HISS run on HfSiO4 (#141), Si-on-Hf antisite, total spin moment of 1 μB in the -1 charge state and 0 μB in the -2 charge state (remark: this method missed its lab check) finished: (−1/−2) CTL above the VBM = 6.28 eV, (−1/−2) CTL below the CBM = 1.93 eV
HSE run on alpha-TeO2 (#92), Se-on-O substitution (remark: not converged with the cell's size; the host's gap may be too narrow) finished: (+4/+2) CTL above the VBM = 1.20 eV, (+4/+2) CTL below the CBM = 2.99 eV
HSE run on 4H-SiC, B-on-C substitution neighboring an Al-on-Si substitution, most favourable atomic arrangement for each defect charge (remark: its two charges lie on unlike sites or axes; not checked against measurements) finished: (+4/0) CTL above the VBM = 0.13 eV, pressure coefficient of the energy separation from the VBM up to the (+4/0) level = 12 meV/GPa, rate of change with pressure of EC − ET for the (+4/0) level = -10 meV/GPa
r2SCAN with HSE06 band edges run on YAl3N4 (Cm), Ce on Y's site, an ordered alloy (remark: less sure for a partly filled d or f shell; the host's gap may be too narrow; not checked against measurements) finished: (+1/0) CTL above the VBM = 2.49 eV, (+1/0) CTL below the CBM = 1.22 eV
G₀W₀@r2SCAN + r2SCAN relaxation energies run on YAG (Al5Y3O12), interstitial Cl (remark: a lower state may be missing; a charge may not be stable; the host's gap may be too narrow; the guest may have taken a host atom's site; not converged with the cell's size; not checked against measurements) finished: (+2/+1) CTL above the VBM = 1.16 eV
r²SCAN run on cubic diamond (C), vacancy neighboring substitutional Si, total spin moment of 2 μB in the 0 charge state and 1 μB in the -1 charge state (remark: this method missed its lab check) finished: (0/−1) CTL above the VBM = 1.06 eV, (0/−1) CTL below the CBM = 3.29 eV
r2SCAN with HSE06 band edges run on tetragonal TiBaO3 (#99), Se-on-O substitution, lattice site of multiplicity 1 and Wyckoff letter b, bonded to 2 Ti, bond lengths averaging 2.05 Å (remark: the perfect host is probably unstable at 0 K; the host's gap is unsure) finished: (+4/+2) CTL above the VBM = 1.15 eV, (+4/+2) CTL below the CBM = 2.15 eV, (+2/0) CTL above the VBM = 1.37 eV, (+2/0) CTL below the CBM = 1.93 eV
HSE run on zincblende ZnS (#216), Ge-on-Zn substitution (remark: a charge may not be stable; the host's gap may be too narrow) finished: (+2/+1) CTL above the VBM = 1.61 eV, (+2/+1) CTL below the CBM = 1.77 eV, (+1/0) CTL above the VBM = 1.72 eV, (+1/0) CTL below the CBM = 1.66 eV